{"formula": "zinc-blende InP", "sg": "F-43m", "case": "vanadium (V, which isn't a vacancy) on In's site, in its lowest form at each charge", "xc": "r²SCAN", "principal value of the isotropic elastic dipole tensor, P, for q = 0 (positive = expansive) [eV]": -4.6}